First-principles data

compound & space group & case & method & remark & result \\
\hline
AlNbRu6 & P4/mmm, #123 & +3.6% biaxial strain in (001), no Poisson relaxation & PET-OMat-S (machine-learned potential) & - & E_strained − E_unstrained 54.43 meV/atom; avg. in-plane stress (+ = tension) 15.58 GPa \\
PZT 50/50 & I4/m, #87 & +2.4% biaxial strain in (001), no Poisson relaxation & PBEsol & - & E_strained − E_unstrained 16.58 meV/atom; avg. in-plane stress (+ = tension) 8.219 GPa \\
CuAu-ordered GaAlN2 & P-4m2 & +1.5% uniaxial strain along [001] & revTPSS & - & E_strained − E_unstrained 1.217 meV/atom; uniaxial stress (tension positive) 2.520 GPa \\
ordered InP0.5As0.5 & R3m, #160 & ε_biax = +1.2% in the (0001) plane & PW91 & doubtful: it includes the strain energy of another functional's geometry & E_strained − E_unstrained 3.922 meV/atom \\
In5PAs4 & I-4m2 & +1.5% biaxial strain in the (001) plane & PET-OMat-S+D3(BJ) (machine-learned potential) & - & E_strained − E_unstrained 2.776 meV/atom; avg. in-plane stress (+ = tension) 1.048 GPa \\
Li2AgAuPd2O4 & Pmm2, #25 & +2% biaxial strain in (100), no Poisson relaxation & PBE & - & E_strained − E_unstrained 4.481 meV/atom; avg. in-plane stress (+ = tension) 2.980 GPa \\
Si5C3Ge2 & Cm & +2.4% uniaxial strain along [001] & PET-OMat-S (machine-learned potential) & - & E_strained − E_unstrained 4.848 meV/atom; uniaxial stress (tension positive) 4.325 GPa \\
YInN2 & Cm & +3.6% biaxial strain in the (010) plane, other dimensions held & PBEsol & doubtful & E_strained − E_unstrained 39.59 meV/atom \\
Sr2HfTiO6 & P4/m & -1.5% uniaxial strain along [001] & PBEsol & - & E_strained − E_unstrained 2.846 meV/atom; uniaxial stress (tension positive) -4.784 GPa \\
FeMnPtNi & Pmmm, #47 & +3% biaxial strain in (001), no Poisson relaxation & PBEsol & doubtful & E_strained − E_unstrained 26.64 meV/atom \\
cubic indium nitride & - & uniaxial strain ε = +3% along [110] & PBE & - & E_strained − E_unstrained 6.044 meV/atom; uniaxial stress (tension positive) 3.929 GPa \\
ordered AlP0.5As0.5 & R3m, #160 & under +3.6% shear between [0001] and [1-100] & PBEsol & - & E_strained − E_unstrained 3.187 meV/atom; shear component of the stress tensor 1.298 GPa \\
ordered Hf0.4Zr0.6Se2 & C2/m, #12 & +1.5% strain along the [010] axis, no transverse cell relaxation & PET-OMAD-S (machine-learned potential) & - & E_strained − E_unstrained 2.927 meV/atom; uniaxial stress (tension positive) 2.917 GPa \\
ferruccite (NaBF4) & Cmcm & +1% biaxial strain in the (001) plane & LDA & - & E_strained − E_unstrained 0.695 meV/atom; avg. in-plane stress (+ = tension) 1.022 GPa \\
β-quartz silica & - & uniaxial strain ε = +0.75% along [1-100] & r2SCAN+D3(BJ) & - & E_strained − E_unstrained 0.250 meV/atom; uniaxial stress (tension positive) 1.000 GPa \\
potassium cobalt fluoride & P4/mmm, #123 & uniaxial strain ε = +1.6% along [110] & MACE-MPA-0 (machine-learned potential) & - & E_strained − E_unstrained 0.784 meV/atom; uniaxial stress (tension positive) 1.106 GPa \\
TiTaCo6 & P4/mmm, #123 & uniaxial strain ε = +1.5% along [100] & EAM (force field) & - & E_strained − E_unstrained 0.913 meV/atom; uniaxial stress (tension positive) 1.579 GPa \\
SnGe3 & P-3m1 & +1.6% biaxial strain in the (0001) plane & RPBE & - & E_strained − E_unstrained 4.665 meV/atom; avg. in-plane stress (+ = tension) 1.714 GPa \\
Sc3CoC4 & Immm & +2% biaxial strain in the (001) plane, other dimensions held & PET-MAD-S 1.6 (machine-learned potential) & - & E_strained − E_unstrained 10.98 meV/atom; avg. in-plane stress (+ = tension) 7.725 GPa \\
InAl3AsBi3 & Cm & -2.4% biaxial strain in the (001) plane & MACE-MPA-0 (machine-learned potential) & - & E_strained − E_unstrained 6.355 meV/atom; avg. in-plane stress (+ = tension) -1.341 GPa \\
CrWN2 & Pmm2 & +3% shear strain between [010] and [001] & PET-OMAD-S (machine-learned potential) & - & E_strained − E_unstrained 3.991 meV/atom; shear component of the stress tensor 5.003 GPa \\
SnPt3S2Se6 & - & 2D form, +0.8% uniaxial strain along the shortest lattice vector & GFN1-xTB (tight binding) & - & E_strained − E_unstrained 0.393 meV/atom; uniaxial stress as force per unit width (positive for tension) 0.413 N/m \\
YSc2GaN4 & I4/mmm, #139 & ε_biax = -1% in the (100) plane & PBEsol & - & E_strained − E_unstrained 3.383 meV/atom; avg. in-plane stress (+ = tension) -4.502 GPa \\
ordered Sn0.3125Ge0.3125Si0.375 & Cm, #8 & ε_biax = +0.75% in the (001) plane & PBEsol & - & E_strained − E_unstrained 0.987 meV/atom; avg. in-plane stress (+ = tension) 0.895 GPa \\
KMgSb & P4/nmm, #129 & -4.5% biaxial strain in (110), no Poisson relaxation & r2SCAN+D4 & - & E_strained − E_unstrained 39.34 meV/atom; avg. in-plane stress (+ = tension) -3.867 GPa \\
Pb4SnSe5 & I4/mmm & +1.6% uniaxial strain along [001], other dimensions held & PET-OMAD-S (machine-learned potential) & - & E_strained − E_unstrained 2.577 meV/atom; uniaxial stress (tension positive) 1.790 GPa \\
GeBiSbS4 & R3m, #160 & ε_biax = +1% in the (0001) plane & rev-vdW-DF2 & - & E_strained − E_unstrained 1.319 meV/atom; avg. in-plane stress (+ = tension) 0.937 GPa \\
CsCl-type CoFe & - & ε_biax = -2% in the (001) plane & SevenNet-l3i5 (machine-learned potential) & - & E_strained − E_unstrained 0.058 meV/atom; avg. in-plane stress (+ = tension) 0.166 GPa \\
Sr3ZrTi2O9 & P4/mmm, #123 & ε_biax = -1.5% in the (001) plane & PBE & - & E_strained − E_unstrained 7.059 meV/atom; avg. in-plane stress (+ = tension) -5.671 GPa \\
YSc3AlN5 & Cm, #8 & ε_biax = -0.5% in the (010) plane & SCAN & - & E_strained − E_unstrained 0.628 meV/atom; avg. in-plane stress (+ = tension) -1.960 GPa \\
gallium arsenide & - & +3% strain along the [110] axis, no transverse cell relaxation & RPBE & - & E_strained − E_unstrained 8.944 meV/atom; uniaxial stress (tension positive) 3.014 GPa \\
Ta7NbC2N2 & Pm & -3.6% biaxial strain in the (010) plane, other dimensions held & MACE-MPA-0 (machine-learned potential) & - & E_strained − E_unstrained 85.12 meV/atom; avg. in-plane stress (+ = tension) -31.45 GPa \\